Simulation summary

| compound | system | method | remark | mean optical permittivity |
|---|---|---|---|---|
| tetragonal (P42/nmc) ZrO2 with N on 1.56% of the anion sites and F on 1.56% of the anion sites | stress-free, Zr32O62NF cell | LDA | not checked against measurements | 5.62 |
| tetragonal (P42/nmc) ZrO2 doped with 6.25 at.% Si (cation basis) | relaxed lattice parameters and positions (zero stress), one Zr30Si2O64 SQS, no configurational averaging | r2SCAN+rVV10 | not checked against measurements | 4.98 |